Computed values

sodium titanium fluoride NaTiF5 [No. 24]; DFT-r2SCAN; magnetic moment per atom: 0.00 μB/atom